{"formula": "monoclinic Ca4SnGeTe6", "sg": "C2/m, no. 12", "xc": "DFT-r2SCAN", "remark": "doubtful: the cell and its end members may not have kept one structure", "energy of mixing from Ca2SnTe3 and Ca2GeTe3 in the Immm structure [meV/atom]": 0.639}